First-principles data

CsRbPdCuCl6 [I-4m2] / HISS / calculated band gap Eg: 0.00 eV
Tl3NbSe4 [I-43m] / TPSSh / calculated band gap Eg: 2.63 eV
CsInCl2 [C2/c] / rSCAN / calculated band gap Eg: 2.76 eV
ordered YIn0.5Al0.5N2 [P3m1] / HSE06 hybrid DFT / calculated band gap Eg: 2.07 eV
SnSi2 [I-4m2], at 4 GPa / HSE12 / calculated band gap Eg: 0.93 eV
RuPt [I4_1/amd] / HSE12s+SOC / calculated band gap Eg: 0.00 eV
CaPtO3 [Cmcm] / TPSSh / calculated band gap Eg: 2.38 eV
ordered GaBr0.75Cl0.25 [Cm] / HSE06+D3(BJ) / calculated band gap Eg: 1.31 eV
wurtzite CdSe [P6_3mc], under uniaxial strain of +1% in the [1-100] direction / LDA+SOC / calculated band gap Eg: 0.18 eV [measured: unstrained CdSe (P63mc): band gap 1.73 eV (bulk)]
CdSnF6 [Fm-3m], 16 GPa / HSE06 hybrid DFT / calculated band gap Eg: 6.10 eV
GaAlS2Se [Cm], +2.4% strain along [010], no Poisson relaxation / HSE06 hybrid DFT / calculated band gap Eg: 2.92 eV
InGa4P5 [R3m], +2% uniaxial strain along [0001], other dimensions held / HSE06 hybrid DFT / calculated band gap Eg: 1.84 eV
Na2MnSnCl6 [R3], on the lattice of Na2MnSnBr6 / HISS / calculated band gap Eg: 4.37 eV
Rb2BiOF5 [I4mm] / PBE0 / calculated band gap Eg: 4.71 eV
Sr6TiO8 [Fm-3m] / HSE06 hybrid DFT / calculated band gap Eg: 4.75 eV
K2YBiS4 [P2/m], under uniaxial strain of +1.5% in the [100] direction / HSE06 hybrid DFT / calculated band gap Eg: 2.85 eV
SrCaZnAs2 [Cmc2_1] / HSE06 hybrid DFT / calculated band gap Eg: 1.41 eV
ordered In0.4Al0.6As0.6P0.4 [R3m], under biaxial strain of +0.5% in the (0001) plane / AM05 / calculated band gap Eg: 1.22 eV
SrAl2Se4 [I422], at the lattice parameters of CaAl2Se4 / HSE06 hybrid DFT / calculated band gap Eg: 3.89 eV
ordered MgS0.25Se0.75 [Pm-3m], under uniaxial strain of +0.8% in the [110] direction / HSE06 hybrid DFT / calculated band gap Eg: 2.73 eV
BeZn2SeTe2 [Imm2] / r2SCAN meta-GGA / calculated band gap Eg: 2.07 eV
ordered Ga0.5Al0.5BP2 [Amm2], -3% (001) biaxial strain, out-of-plane dimension fixed / revM06 / calculated band gap Eg: 2.31 eV
Au2ZrAl [P4/mmm] / DFT (PBEsol) / calculated band gap Eg: 0.00 eV
MgRh3B [Pm-3m] / PBEsol+DMFT / calculated band gap Eg: 0.00 eV
ordered In0.75Ga0.25Se [R3m], under biaxial strain of +1.5% in the (0001) plane / r2SCAN+D3(BJ)-ATM / calculated band gap Eg: 0.51 eV
Sn3Pt2S8Se2 [P3m1], -1.5% strain along [11-20], no Poisson relaxation / HSE06+D3(BJ) / calculated band gap Eg: 0.92 eV
CsKSe [F-43m] / DFT-LDA / calculated band gap Eg: 1.73 eV
RbBiO2 [C2/c] / revM06 / calculated band gap Eg: 4.78 eV
In3GaTe2Se2 [R3m], +0.75% shear strain between [1-100] and [11-20] / PBE0+SOC / calculated band gap Eg: 0.92 eV
Mg6SSe2Te3 [Pm] / PBEsol0 / calculated band gap Eg: 3.35 eV
ZnSnF6 [R-3] / HSE06 hybrid DFT / calculated band gap Eg: 6.35 eV
SrSiP [P4/nmm] / vdW-DF-cx / calculated band gap Eg: 0.00 eV